DFT results

formula & symmetry & functional & wavelength (dip in reflectance) [nm] & reflectance (dip in reflectance) [%] \\
\hline
strontium silver germanide (SrAgGe$_2$) & Pnma & r2SCAN & 570 & 40 \\
Y-Pt-Ag compound Y$_6$Pt$_5$Ag & Immm & r2SCAN & 400 & 26 \\
titanium copper gallium nitride (Ti$_4$CuGaN$_2$) & P$\bar{6}$m2 & r2SCAN & 600 & 48 \\
B2 IrSc & - & r2SCAN & 400 & 27 \\
CaSnS2F & P4/nmm & r2SCAN+rVV10 & 480 & 12 \\
L21 AlHfPd$_2$ & - & r2SCAN & 560 & 32 \\
Fe2Rh & Cmcm & r2SCAN & 470 & 55 \\
cesium graphite (CsC$_8$) & P6/mmm & r2SCAN & 480 & 3 \\
Mg-Ir-In compound MgIrIn$_4$ & I4/mcm & r2SCAN & 630 & 48 \\
Ti-Ru-Ag compound Ti$_3$Ru$_2$Ag & P4/mmm & r2SCAN & 510 & 51 \\
calcium nickel gold silicide (CaNiAuSi$_2$) & I$\bar{4}$m2 & r2SCAN & 570 & 38 \\
strontium iron titanium oxide (Sr$_3$Fe$_2$TiO$_9$) & P$\bar{3}$m1 & r2SCAN+U & 600 & 14 \\